Simulation summary

[r2SCAN+D3(BJ)-ATM] NaBC in P63/mmc, (11-20) surface, 5.6 Å film: electron affinity = 1.8 eV
[N12-SX] Zn3Hg2Se3Te2(010) surface in Cm, t_film = 8.5 Å: electron affinity = 3.7 eV
[N12-SX] ordered Hg0.5Zn0.5Se(110) surface in I-42d, t_film = 8.3 Å: electron affinity = 3.9 eV
[HISS] AlCoCl6 in C2, two-dimensional structure, 2 monolayers: electron affinity = 4.9 eV
[r2SCAN] SnCdNa2S4(100) surface in I-4, t_film = 9.7 Å: electron affinity = 3.4 eV
[HSE06] VSiO3, (001)-oriented slab, slab thickness of about 10 Å, indexed in the ordered cell, O atoms nearest the surface replaced with Se (remark: doubtful): electron affinity = 4.6 eV
[HSE06] Sr2CaI6, S substituting for I (next to 2 Ca and 1 Sr) in a sheet, 1 in 18: electron affinity = 5.1 eV
[HSE06] KHSe3 in P-1, (001) surface, 18.9 Å film: electron affinity = 3.6 eV
[r2SCAN] Tl2BeGeTe4(001) surface in I-42m, t_film = 9.8 Å: electron affinity = 4.7 eV
[rVV10] IrPS3Se in C2/m, sheet, 1 layer: electron affinity = 4.4 eV
[HISS] WSSe in Pm, two-dimensional structure, 1-layer: electron affinity = 3.7 eV
[HSE06] Pb3S2Te(010) surface in C2/c, t_film = 19.5 Å: electron affinity = 4.1 eV
[SCAN+rVV10] wolframite NbInO4(010) surface, t_film = 17.4 Å: electron affinity = 3.5 eV
[r2SCAN] VCsS3, (100)-oriented slab, thickness t ≈ 10 Å (ordered-cell indices) (remark: doubtful): electron affinity = 4.1 eV
[r2SCAN+D3(BJ)] ScLiSi2O6 clinopyroxene(001) surface in C2/c, t_film = 10.1 Å: electron affinity = 2.8 eV
[rev-vdW-DF2] Si4CGe3 in P3m1, (11-20) surface, 7.4 Å film: electron affinity = 4.6 eV